compound; symmetry; case; theory; remark; formation enthalpy [eV per atom]
GaTi3Zn2; P4/mmm; -; r2SCAN+SOC; -; -0.33
Ir2Zr; Fd-3m; -; hybrid DFT (HSE06); doubtful: it includes the strain energy of another functional's geometry; -0.78
In6S2Se3Te; Cm; sheet, 1 layer; DFT (r2SCAN); doubtful: it includes the strain energy of another functional's geometry; -0.64
In3La4; R-3; -; DFT (r2SCAN); -; -0.56
Ga6PAs5; C2; -; DFT (LDA); doubtful: it includes the strain energy of another functional's geometry; -0.34
LaO2; Amm2; -; DFT (PBEsol); -; -2.90
RuSi2TiV; Pmc2_1; -; PET-OMat-S (machine-learned potential); -; -0.63
Co5MoTi6; Cmmm; -; MACE-MPA-0 (machine-learned potential); -; -0.36